* Al5N3PAs (space group Imm2, #44): rev-vdW-DF2 density of states within about 0.2 eV of the Fermi energy 0.041 states/eV per atom
* laitakarite (Bi4Se3), under uniaxial strain of -1.5% in the [1-100] direction: GFN1-xTB (tight binding) strain energy per atom 0.983 meV/atom, uniaxial normal stress (compression negative) -0.763 GPa
* Hf-Ru-Au compound Hf2RuAu (space group Fm-3m, #225): DFT-LDA density of states within about 0.2 eV of the Fermi energy 0.762 states/eV per atom, average band velocity magnitude at EF 4.998 10⁵ m/s
* Cr-Rh compound CrRh4 (space group I4/m, #87), under uniaxial strain of +0.5% in the [100] direction: AM05+SOC net spin moment 0.31 μ_B/atom
* C2H3AgClN (space group P21/m, #11): r²SCAN+D3(BJ) lowest optical phonon frequency at Γ (imaginary shown as negative) 22.61 cm^-1
* Ga3AlIn2As4P2 (space group Cm, #8): r2SCAN meta-GGA volume per atom 23.8 Å³/atom
* La2CdSiO6 (space group R-3, #148): LAK volume per atom 12.7 Å³/atom
* In2AlGaP2Sb2 (space group Cm): optB86b-vdW calculated Eg 0.21 eV
* Nb-Ga compound Nb5Ga (space group P2/m, #10), under uniaxial strain of -0.75% in the [100] direction: r2SCAN meta-GGA lattice parameter a 4.439 Å, unit cell dimension b 3.452 Å, lattice parameter c 7.187 Å, mass per unit volume 8.471 g/cm3, average nearest-neighbor distance 2.798 Å, smallest first-neighbour distance of niobium 2.784 Å
* Y-Au-Zn compound Y2AuZn (space group P4/mmm, #123): r2SCAN meta-GGA (remark: without LO-TO splitting) highest optical phonon frequency at Γ 170 cm^-1
* Hf2Ge (hafnium germanide) (space group I4/mcm, #140): PET-MAD-S 1.6 (machine-learned potential) lowest optical phonon frequency at Γ (imaginary shown as negative) 82.27 cm^-1
* SrMg2H6 (strontium magnesium hydride) (space group P-31m, #162), (11-20) in-plane biaxial strain of -1.5%: HISS calculated direct gap Eg,dir 4.505 eV, strain energy per atom 1.312 meV/atom, half-trace of the in-plane stress tensor (compression negative) -1.104 GPa
* Zr3SiSe (space group Cmcm, #63), (001) in-plane biaxial strain of +1.6%: r2SCAN meta-GGA largest Zr–ligand distance in the first coordination shell 2.818 Å, ε⊥ (normal to the (001) plane) -1.426 %
* K2RbScI6 (potassium rubidium scandium iodide) (space group R3, #146): r2SCAN meta-GGA volume per atom 47.3 Å³/atom
* ZnSr2O2I2 (space group C2/m, #12): DFT (PBEsol) static dielectric constant κ 12.1
* Sc2GeSb (space group R-3m): MACE-MPA-0 (machine-learned potential) C44 39.96 GPa, Poisson's ratio (Voigt–Reuss–Hill average) 0.376, polycrystalline P-wave velocity 4.137 km s⁻¹, polycrystalline transverse sound velocity 1.842 km s⁻¹, Debye temperature ΘD from the average sound velocity 216.6 K
* Rh-Ni-Al compound RhNiAl2 (space group P4/mmm, #123): SevenNet-l3i5 (machine-learned potential) B0 177 GPa
* SnSe (space group I4/m): HSE06 hybrid DFT calculated Eg 1.08 eV [lab value: SnSe (Pnma): band gap 0.9 eV (approximate)]
* AsVO4 (space group I41/amd, #141): DFT (PBEsol) formation energy per atom -1.73 eV/atom
* TiS3 (titanium sulfide) (space group Cmcm, #63), (010) in-plane biaxial strain of +0.75%: rVV10 strain energy per atom 0.976 meV/atom, half-trace of the in-plane stress tensor (compression negative) 1.063 GPa
* Cu-Pt-Ni-Al compound CuPt2NiAl4 (space group Cmmm, #65): DFT (PBEsol) lowest optical phonon frequency at Γ (imaginary shown as negative) 59.41 cm^-1, e-ph coupling constant 0.653, electron mean free path λ (300 K) 10.27 nm
* PdSnBi2 (space group Cmmm), on the lattice of PdSnSb2: r²SCAN+SOC density of states within about 0.2 eV of the Fermi energy 0.513 states/eV per atom
* HfTiSi (hafnium titanium silicide) (space group P4/nmm, #129): N12 volume per atom 16.6 Å³/atom
* half-Heusler PtTiGe, (001) in-plane biaxial strain of +1.6%: HSE06 hybrid DFT calculated Eg 1.51 eV